At the r²SCAN+rVV10 with HSE06 band edges level, interstitial Ti in CuTiPSe5 in P-1 (remark: further charges may be stable) shows an ε(+3/+2) − E_v of 0.04 eV and an E_c − ε(+3/+2) of 0.90 eV. According to r2SCAN, the (001) surface of SrMgIn3 in I-4m2 (ending in half a plane of Sr over In) has an average surface stress (f_xx + f_yy)/2 (positive in tension) of 0.8 N/m. At the r²SCAN with HSE06 band edges level, O_i in ZnMg2O3 in P-3m1 shows an ε(0/-2) − E_v of 4.05 eV and an E_c − ε(0/-2) of 0.92 eV. At the r²SCAN with HSE06 band edges level, Sb_i in CuCaSb in P63/mmc (at the allowed chemical potentials that minimize its formation energy) (remark: further charges may be stable) shows a formation energy at the VBM for charge state 0 of 2.04 eV, a formation energy at the VBM for charge state -1 of 2.05 eV, a formation energy at the VBM for charge state -2 of 2.42 eV and a formation energy at the VBM for charge state -3 of 2.98 eV. According to HSE06, the Cl_O-Na_Cu complex in Cu2O in Pn-3m (remark: Cl_O–Na_Cu(-1) has rearranged away from the named sites) has a metastable ε(0/-1) − E_v of 1.25 eV and a metastable E_c − ε(0/-1) of 0.78 eV. At the r²SCAN+rVV10 with HSE06 band edges level, Sb_Ge in GeSe2 in Fdd2 (16b site (0.12, 0.14, -0.02)) shows an ε(+1/0) − E_v of 1.21 eV, an E_c − ε(+1/0) of 1.27 eV, an ε(0/-1) − E_v of 1.46 eV and an E_c − ε(0/-1) of 1.02 eV. According to r2SCAN, neutral Vac_Sr in InPd2Sr2 in C2/c (Sr-rich conditions) has a formation energy before relaxation of 2.59 eV and a total moment difference (final − initial) of 0.0 μ_B. According to r²SCAN+rVV10, a (010)-oriented surface of ordered Mg0.4Cd0.2Zn0.4Se in Imm2 (ZnSe termination above CdSe, from the bulk band edges) has an E_vac − E_CBM of 4.17 eV.